Calculated properties

formula	system	method	remark	result
Si2H6 adsorbed on Si-terminated MnP-type RhSi(011) (axes b < a < c) precovered with 8.8 Cl per nm²	1.58 nm² cell	r²SCAN+rVV10//rev-vdW-DF2	the same calculation in rev-vdW-DF2 missed its lab check on clean surfaces; an adsorbed state may be short-lived	adsorption energy (negative if bound) -0.33 eV
N2H4 adsorbed on the (10-15) surface of ruthenium precovered with 0.6 p-cymene per nm²	1.69 nm² cell, cymene: p-cymene	RPBE//rev-vdW-DF2	the same calculation in rev-vdW-DF2 missed its lab check on clean surfaces; the search may have missed a lower arrangement of the layer	adsorption energy (negative if bound) -0.95 eV
CoCp2 adsorbed on bare NiSi(010), in the setting Pnma, whose b is the shortest axis	undissociated, 0.89 molecules/nm²	rev-vdW-DF2	not checked against measurements; may include a relaxation of the slab itself; partly dissociated, with a bond stretched by over 18%; the thin slab distorts; the surface is metastable, as it has a lower form; a bond of the surface opens	adsorption energy (negative if bound) -2.24 eV
AlI3 adsorbate on the IrAl(110) slab with mixed Al–Ir termination and a pre-existing F adlayer of 9.8 atoms/nm²	A = 1.02 nm²	optB88-vdW//rev-vdW-DF2	the same calculation in rev-vdW-DF2 missed its lab check on clean surfaces; the surface itself rearranges; the layer rearranges into a higher form than its reference, and a lower one may exist; an adsorbate has partly split; it may split as it lands; a ligand has nearly left the adsorbed molecule; the layer has a lower arrangement that the search missed; the search may have missed a lower arrangement of the layer; may include a further rebuilding of the surface	adsorption energy (negative if bound) -3.28 eV
MoF6 adsorbed on Mo(321) with an B precoverage of 16.2 nm⁻²	A = 1.11 nm²	optB88-vdW//rev-vdW-DF2	the same calculation in rev-vdW-DF2 missed its lab check on clean surfaces; the search may have missed a lower arrangement of the layer	adsorption energy (negative if bound) -2.25 eV
Mo(PF3)6 adsorbed on Si-terminated tetragonal MoSi2(112) precovered with 2.4 Cl per nm²	1.65 nm² cell	rev-vdW-DF2	this method missed its lab check on clean surfaces	adsorption energy (negative if bound) -0.60 eV; change in adsorption energy from the clean surface (positive if weaker) -0.08 eV
O2 on hydroxylated m-ZrO2 (-111) with 2.3 on-top OH, 2.3 bridging OH and 2.3 co-adsorbed H2O molecules per nm²	undissociated, 0.75 molecules/nm²	rev-vdW-DF2//r²SCAN+rVV10	not checked against measurements	adsorption energy (negative if bound) -0.16 eV
Hf(NEtMe)4 adsorbed on fluorinated bixbyite In2O3(111), with 3.4 bridging F per nm²	undissociated, 0.56 molecules/nm²	RPBE-D3//r²SCAN+rVV10	not checked against measurements; a bond of the surface opens	adsorption energy (negative if bound) -2.11 eV
CoCp(CO)2 adsorbed on fluorinated bixbyite Y2O3(111), with 3.1 bridging F per nm²	coverage 0.52 per nm², intact	HSE06-D3//r²SCAN+rVV10	not checked against measurements	adsorption energy (negative if bound) -1.35 eV
SiHCl3 on the Si-terminated CoSi2(111) surface bearing 1.3 N,N′-diisopropylacetamidinate ligands per nm²	1.49 nm² cell, iPr-amd: N,N'-diisopropylacetamidinate	r²SCAN+rVV10//rev-vdW-DF2	the same calculation in rev-vdW-DF2 missed its lab check on clean surfaces	adsorption energy (negative if bound) -0.42 eV
ZrCl4 adsorbed on bare diamond(100), with symmetric dimers (2×1)	coverage 0.99 per nm², intact	HSE06-D3//r²SCAN+rVV10	the same calculation in r2SCAN+rVV10 missed its lab check; partly dissociated, with a bond stretched by over 18%	adsorption energy (negative if bound) -1.97 eV
SiCl4 adsorbate on RuSi(110) in the CsCl structure, terminated by both Ru and Si, carrying 12.3 preadsorbed F per nm²	A = 0.97 nm²	r²SCAN+rVV10//rev-vdW-DF2	the same calculation in rev-vdW-DF2 missed its lab check on clean surfaces; the surface itself rearranges; the layer rearranges into a lower form than its reference; an adsorbed state may be short-lived; the layer has a lower arrangement that the search missed; may include a further rebuilding of the surface	adsorption energy (negative if bound) -0.41 eV; change in adsorption energy from the clean surface (positive if weaker) 0.11 eV
SiH3Cl adsorbed on the Si-terminated NiSi2(111) surface precovered with 15.6 Si atoms/nm²	A = 1.15 nm²	rev-vdW-DF2	this method missed its lab check on clean surfaces	adsorption energy (negative if bound) -0.26 eV; change in adsorption energy from the clean surface (positive if weaker) 0.03 eV
SiI2 on Mo3Si(110) with Si termination and an N precoverage of 14.8 per nm²	A = 1.35 nm²	RPBE//rev-vdW-DF2	the same calculation in rev-vdW-DF2 missed its lab check on clean surfaces; the surface itself rearranges; the layer rearranges into a lower form than its reference; the layer has a lower arrangement that the search missed; may include a further rebuilding of the surface	adsorption energy (negative if bound) 0.57 eV
CHF3 adsorbed on bare MgO(100)	coverage 0.71 per nm², intact	RPBE-D3//r²SCAN+rVV10	not checked against measurements	adsorption energy (negative if bound) -0.23 eV
WF6* on clean W2N(001) (tetragonal, β-Mo2N prototype)	undissociated, 0.68 molecules/nm²	rev-vdW-DF2	the same calculation in r2SCAN+rVV10 missed its lab check; partly dissociated, with a bond stretched by over 18%; the surface is metastable, as it has a lower form	adsorption energy (negative if bound) -3.23 eV
CoCp(CO)2 adsorbed on Co/Si-terminated CoSi(100) precovered with 14.1 Si per nm²	A = 1.56 nm²	optB88-vdW//rev-vdW-DF2	the same calculation in rev-vdW-DF2 missed its lab check on clean surfaces; the surface itself rearranges	adsorption energy (negative if bound) -1.41 eV; change in adsorption energy from the clean surface (positive if weaker) 0.86 eV
O3 at the α-quartz SiO2(0001) surface, F density 9.7 per nm²	undissociated, 0.70 molecules/nm²	r²SCAN+rVV10	not checked against measurements	adsorption energy (negative if bound) -0.24 eV
SiMe3Cl adsorbed on AlN(10-10), with one NH2 on each top Al and one H on each top N	undissociated, 1.08 molecules/nm²	ωB97M-V//r²SCAN+rVV10	not checked against measurements	adsorption energy (negative if bound) -0.46 eV
Sc(N(CH3)2)3 adsorbed on Al/Sc-terminated Al3Sc(111) precovered with 3.4 N(CH3)2 per nm²	A = 2.03 nm²	rev-vdW-DF2	this method missed its lab check on clean surfaces; the layer rearranges into a higher form than its reference, and a lower one may exist; an adsorbed state may be short-lived	adsorption energy (negative if bound) -1.16 eV; change in adsorption energy from the clean surface (positive if weaker) 1.60 eV
N2O adsorbed on Si(111), with one Cl on each top Si atom	coverage 0.87 per nm², intact	rev-vdW-DF2//r²SCAN+rVV10	not checked against measurements	adsorption energy (negative if bound) -0.12 eV
AlCl3 on the Al/Rh-terminated RhAl(110) surface at an initial Rh adatom coverage of 15.8 nm⁻²	1.01 nm² cell	optB88-vdW//rev-vdW-DF2	the same calculation in rev-vdW-DF2 missed its lab check on clean surfaces; an adsorbed state may be short-lived	adsorption energy (negative if bound) -2.38 eV
GaEt3 adsorbed on hydroxylated monoclinic HfO2(001), with 7.6 bridging OH per nm²	undissociated, 0.95 molecules/nm²	r²SCAN+rVV10	not checked against measurements	adsorption energy (negative if bound) -1.41 eV
HI adsorbed on Al/Ni-terminated NiAl(110) precovered with 7.5 I per nm²	0.94 nm² cell	r²SCAN+rVV10//rev-vdW-DF2	the same calculation in rev-vdW-DF2 missed its lab check on clean surfaces	adsorption energy (negative if bound) -0.34 eV
EtOH adsorbed on GaAs(100)-(2×2), ending in As dimers with one H each	undissociated, 0.78 molecules/nm²	rev-vdW-DF2//r²SCAN+rVV10	not checked against measurements	adsorption energy (negative if bound) -0.40 eV
SiH3Cl on tetragonal WSi2(112), Si-terminated, precovered with N(CH3)2 (4.0 nm⁻²)	A = 1.24 nm²	RPBE//rev-vdW-DF2	the same calculation in rev-vdW-DF2 missed its lab check on clean surfaces	adsorption energy (negative if bound) 0.20 eV; change in adsorption energy from the clean surface (positive if weaker) 0.05 eV
HCOOH on EtCp-precovered Ir(211) (1.6 EtCp/nm²)	A = 1.82 nm²	r²SCAN+rVV10//rev-vdW-DF2	the same calculation in rev-vdW-DF2 missed its lab check on clean surfaces	adsorption energy (negative if bound) -1.31 eV
MoCl5/θ-TaN(0001) with a full monolayer of NH on the next-layer N positions	undissociated, 1.12 molecules/nm²	vdW-DF2	not checked against measurements; an idealized termination	adsorption energy (negative if bound) -1.69 eV
AlEt3 adsorbed on bare β-Si3N4(0001)	undissociated, 0.67 molecules/nm²	rev-vdW-DF2//r²SCAN+rVV10	not checked against measurements; counts from the monomer, though the vapour can be largely dimers; the surface is metastable, as it has a lower form; at best metastable, as a reacted form is lower in r2SCAN+rVV10	adsorption energy (negative if bound) -3.87 eV
W(NtBu)2(NMe2)2 adsorbed on bare Cu2O(111)	undissociated, 0.81 molecules/nm²	ωB97M-V//r²SCAN+rVV10	not checked against measurements	adsorption energy (negative if bound) -3.75 eV
freestanding WS2 monolayer with adsorbed NF3	undissociated, 0.72 molecules/nm²	RPBE-D3//r²SCAN+rVV10	not checked against measurements	adsorption energy (negative if bound) -0.12 eV
H2* on Al/Co-terminated CoAl(110) precovered with 3.3 N(CH3)2/nm²	A = 0.91 nm²	optB88-vdW//rev-vdW-DF2	the same calculation in rev-vdW-DF2 missed its lab check on clean surfaces	adsorption energy (negative if bound) -0.12 eV